Task: estimate the r2SCAN on HSE06 geometries result for the complex formed by Ga-site Sn and a Zn vacancy defect in IGZO (InGaZnO<sub>4</sub>) (#10) (Ga and Zn ordered in rows, charge 0, spin 1/2, about C1 symmetry, nucleus: Sn with 5 O at 1.95 to 2.05 Å, part of the defect, 4.84 Å from the atom with the most spin) (remark: this charge is never the stable one).
Answer: net spin on the atom (in its Voronoi cell) 0.000 electrons

Task: estimate the HSE06 result for the C interstitial in silicon-I (charge +1, spin 1/2, about C2v symmetry, nucleus: Si with 4 Si at 2.34 to 2.36 Å, 3.29 Å from the atom with the most spin, mean of 4 alike).
Answer: net spin on the atom (in its Voronoi cell) 0.035 electrons, net s spin on the atom (in its PAW sphere) 0.003 electrons, net p spin on the atom (in its PAW sphere) 0.014 electrons and net d spin on the atom (in its PAW sphere) 0.001 electrons

Task: estimate the HSE06 result for F on O's site next to interstitial F in monoclinic HfO2 (P21/c) (charge -1, spin 1/2, on the O site with 3 Hf at a mean 2.08 Å, about C1 symmetry, nucleus: Hf with 6 O at 2.12 to 2.23 Å and 2 F at 2.30 to 2.65 Å, with the most spin).
Answer: net spin on the atom (in its Voronoi cell) 0.304 electrons, net s spin on the atom (in its PAW sphere) 0.002 electrons, net p spin on the atom (in its PAW sphere) 0.003 electrons and net d spin on the atom (in its PAW sphere) 0.265 electrons

Task: estimate the HSE06 result for the complex formed by a Hf vacancy defect and an O vacancy defect in HZO (HfZrO<sub>4</sub>) (#7) (polar orthorhombic phase, Hf and Zr in alternate (001) planes, charge -3, spin 1/2, on the O site with 2 Hf and 1 Zr at a mean 2.11 Å, about C1 symmetry, nucleus: Zr with 6 O at 2.02 to 2.28 Å, with the most spin).
Answer: net spin on the atom (in its Voronoi cell) 0.397 electrons, net s spin on the atom (in its PAW sphere) 0.043 electrons, net p spin on the atom (in its PAW sphere) 0.005 electrons, net d spin on the atom (in its PAW sphere) 0.189 electrons and net f spin on the atom (in its PAW sphere) 0.001 electrons

Task: estimate the HSE06 result for F on O's site next to F on O's site in alpha-quartz SiO2 (P3221) (charge +1, spin 1/2, about C1 symmetry, nucleus: Si with 2 O at 1.58 Å and 2 F at 1.59 to 1.86 Å, 2.84 Å from the atom with the most spin) (remark: this charge is never the stable one).
Answer: net spin on the atom (in its Voronoi cell) 0.208 electrons, net s spin on the atom (in its PAW sphere) 0.016 electrons, net p spin on the atom (in its PAW sphere) 0.032 electrons and net d spin on the atom (in its PAW sphere) 0.021 electrons

Task: estimate the r2SCAN on HSE06 geometries result for a vacancy of O next to a vacancy of O in HfSiO4 (I41/amd) (charge +1, spin 1/2, about C2v symmetry, nucleus: O with 1 Si at 1.65 Å and 2 Hf at 2.10 to 2.25 Å, 3.81 Å from the atom with the most spin, mean of 2 alike).
Answer: net spin on the atom (in its Voronoi cell) 0.032 electrons

Task: estimate the r2SCAN on HSE06 geometries result for N-site C in β-silicon nitride (charge 0, spin 1/2, on the N site with 3 Si at a mean 1.73 Å, about C3h symmetry, nucleus: Si with 4 N at 1.73 to 1.74 Å, 3.38 Å from the atom with the most spin, mean of 6 alike).
Answer: net spin on the atom (in its Voronoi cell) 0.000 electrons

Q: What does r2SCAN on HSE06 geometries give for C-site Cl in 4H-silicon carbide (4H polytype, charge 0, spin 1/2, on the hexagonal site of C, about Cs symmetry, nucleus: C with 4 Si at 1.83 to 1.90 Å, 1.83 Å from the atom with the most spin)?
A: The net spin on the atom (in its Voronoi cell) is 0.032 electrons.

Q: What does DD-PBE0 on HSE06 geometries give for P on Ge's site next to a vacancy of Si in zinc-blende SiGe (F-43m) (an ordered alloy, charge -1, spin 1, about C3v symmetry, nucleus: Si with 4 Ge at 2.40 to 2.43 Å, 2.43 Å from the atom with the most spin, mean of 6 alike) (remark: the ground state is unsure)?
A: The net spin on the atom (in its Voronoi cell) is 0.061 electrons.

Q: What does HSE06 give for the Ti interstitial in wurtzite gallium nitride (#186) (charge +2, spin 1, about C3v symmetry, nucleus: Ga with 4 N at 1.90 to 2.03 Å and 1 Ti at 2.65 Å, 2.65 Å from the atom with the most spin, mean of 3 alike)?
A: The net spin on the atom (in its Voronoi cell) is 0.011 electrons, the net s spin on the atom (in its PAW sphere) is -0.002 electrons, the net p spin on the atom (in its PAW sphere) is -0.004 electrons and the net d spin on the atom (in its PAW sphere) is 0.009 electrons.

Q: What does HSE06 give for the complex formed by an O vacancy defect and an O vacancy defect in sinoite (disilicon dinitride oxide) (charge -1, spin 1/2, about Cs symmetry, nucleus: Si with 1 O at 1.64 Å and 3 N at 1.72 to 1.74 Å, 3.07 Å from the atom with the most spin, mean of 2 alike)?
A: The net spin on the atom (in its Voronoi cell) is 0.002 electrons, the net s spin on the atom (in its PAW sphere) is 0.002 electrons and the net p spin on the atom (in its PAW sphere) is 0.001 electrons.

Task: estimate the DD-PBE0 on HSE06 geometries result for Sn-site Fe in rutile tin dioxide (charge -1, spin 5/2, about D2h symmetry, nucleus: Sn with 6 O at 2.05 to 2.07 Å, 4.76 Å from the atom with the most spin, mean of 4 alike).
Answer: net spin on the atom (in its Voronoi cell) 0.000 electrons

Q: What does r2SCAN on HSE06 geometries give for an Al-on-N antisite in w-aluminum nitride (charge -1, spin 1/2, about Cs symmetry, nucleus: N with 4 Al at 1.85 to 1.93 Å, 3.33 Å from the atom with the most spin, mean of 2 alike)?
A: The net spin on the atom (in its Voronoi cell) is 0.013 electrons.